DFT results

1. RuSrTeO6 (space group No. 149): HISS calculated Eg 3.01 eV
2. Zn3MgSTe3 (space group No. 38), -1% strain applied along the [100] axis: DFT-HSE06 cell volume per atom 27.5 A^3/atom